monoclinic LiMg3Rh4Zn4 (Cm) by hybrid DFT (HSE06) (remark: doubtful: it includes the strain energy of another functional's geometry) -> MgRhZn–LiRhZn mixing energy (Amm2 endmembers as reference) 13.14 meV/atom